Calculated properties

CH3N(a) → CH3(a) + N(a) on CoSi2(110)-Co/Si; r2SCAN+rVV10//rev-vdW-DF2 (remark: not checked against measurements); reaction energy with each species adsorbed separately 0.44 eV